[r2SCAN meta-GGA] trigonal ordered NbS₀.₅Se₀.₅Te (space group P3m1), P3m1 site ordering, fraction of unlike pairs = 31%: calculated band gap = 0.00 eV